Formula & Space group & Case & Theory & CBM depth below vacuum [eV] \\
\hline
BaHCl (100) & P4/nmm & 10.9 Å film & revTPSS & 1.0 \\
InSc$_{2}$N$_{3}$ (010) & Immm & 6.8 Å film & LDA & 3.4 \\